{"formula": "intermetallic Ni7PtSn8", "sg": "P-3m1, #164", "xc": "PET-OMat-S (machine-learned potential)", "formation enthalpy [eV per atom]": -0.29}
{"formula": "L10 VIr", "sg": "P4/mmm, #123", "xc": "r2SCAN+rVV10", "DOS within ~0.4 eV of E_F [states/eV per atom]": 1.004}
{"formula": "BaMgGa", "sg": "P4/nmm", "xc": "DFT-PBEsol", "DOS within ~0.4 eV of E_F [states/eV per atom]": 0.759}
{"formula": "intermetallic PtPd3Ga4", "sg": "R3, #146", "case": "Zn_Ga center (next to 6 Ga, 6 Pd and 1 Pt), 1 of 16 replaced", "xc": "DFT (r2SCAN)", "substitution energy [eV]": 0.35}
{"formula": "intermetallic AgCu4Al3", "sg": "Pmma, #51", "case": "Cd_Ag center, 1 of 4 replaced", "xc": "DFT-PBEsol", "DOS within ~0.4 eV of E_F [states/eV per atom]": 0.236}
{"formula": "RuCo2AlC (ruthenium cobalt aluminum carbide)", "sg": "P4/mmm, #123", "xc": "hybrid DFT (HSE06)", "DOS within ~0.4 eV of E_F [states/eV per atom]": 0.232, "DOS spin polarization near E_F [%]": 26.82, "largest atomic spin magnetic moment [μB]": 1.457}
{"formula": "MoPt2-type WPt2", "case": "Ag_W center, 1 of 9 replaced", "xc": "PET-OMAD-S (machine-learned potential)", "substitution energy [eV]": 1.54}
{"formula": "RbHgGaF6", "sg": "P312", "case": "neutral He interstitial, 27-atom cell", "xc": "hybrid DFT (HSE06)", "calculated maximum gap around the Fermi energy [eV]": 5.243, "calculated highest occupied to lowest unoccupied eigenvalue gap [eV]": 5.243}
{"formula": "V5Mn6Ge", "sg": "Cmmm", "xc": "DFT (r2SCAN)", "remark": "doubtful", "formation enthalpy [eV per atom]": -0.27}
{"formula": "2H-MoSe2", "sg": "P63/mmc", "case": "V substituting for Mo, 25% V", "xc": "LDA+U", "M_tot per cell [μB]": 0.975, "largest atomic spin magnetic moment [μB]": 1.114}
{"formula": "PdWP2 (palladium tungsten phosphide)", "sg": "P63/mmc, #194", "xc": "optB88-vdW", "DOS within ~0.4 eV of E_F [states/eV per atom]": 0.302}
{"formula": "PtGaSi (platinum gallium silicide)", "sg": "F-43m, #216", "case": "Pb_Si center, 1 of 8 replaced", "xc": "DFT (LDA)", "DOS within ~0.4 eV of E_F [states/eV per atom]": 0.306}
{"formula": "intermetallic Ca3Cu2Al7", "sg": "C2/m, #12", "xc": "SG4", "calculated E_gap [eV]": 0.00}
{"formula": "CdCoC2O6", "sg": "R-3, #148", "case": "neutral V_Co center, supercell size: 40 atoms", "xc": "LC-ωPBE", "remark": "doubtful", "calculated maximum gap around the Fermi energy [eV]": 6.107}
{"formula": "WAg", "sg": "Cmme", "case": "(110) surface, 10.3 Å film", "xc": "HSEsol", "remark": "doubtful: it includes the strain energy of another functional's geometry", "E_surf [J/m2]": 2.21}
{"formula": "TlCl", "sg": "Fm-3m", "case": "(001) surface, 12.7 Å film", "xc": "SCAN", "remark": "doubtful: it includes the strain energy of another functional's geometry", "E_surf [J/m2]": 0.08}
{"formula": "LaMnO3 (lanthanum manganese oxide)", "sg": "R-3c, #167", "xc": "r2SCAN+rVV10", "net magnetization [μB/atom]": 0.80}
{"formula": "Ti2CrMnO8 (titanium chromium manganese oxide)", "sg": "Cm, #8", "xc": "PET-OMat-S (machine-learned potential)", "average volume per atom [Å³/atom]": 11.8}
{"formula": "intermetallic MgHfBi", "sg": "I4/mmm, #139", "case": "Ti_Hf center, 1 of 10 replaced", "xc": "hybrid DFT (HSE06)", "substitution energy [eV]": 0.01}
{"formula": "Na2SnI4 (sodium tin iodide)", "sg": "Cmmm, #65", "xc": "DFT (LDA)", "formation enthalpy [eV per atom]": -1.24}
{"formula": "Zn2Si2PAs3", "sg": "C2, #5", "case": "S_P center, 1 of 4 replaced", "xc": "PET-MAD-S 1.6 (machine-learned potential)", "substitution energy [eV]": 0.14}
{"formula": "Sc2Pd2Ag", "sg": "P4/mbm", "case": "neutral B interstitial, 30-atom cell, from the pure elements", "xc": "SevenNet-l3i5 (machine-learned potential)", "E_form [eV]": 0.79}
{"formula": "TiTaMnIr", "sg": "F-43m", "case": "(110) surface, 6.5 Å film", "xc": "DFT-PBEsol", "remark": "doubtful", "net magnetization [μB/atom]": 0.19}
{"formula": "intermetallic VCr3", "sg": "P4/mmm, #123", "case": "Mn_V center, 1 of 8 replaced", "xc": "N12", "DOS within ~0.4 eV of E_F [states/eV per atom]": 0.716}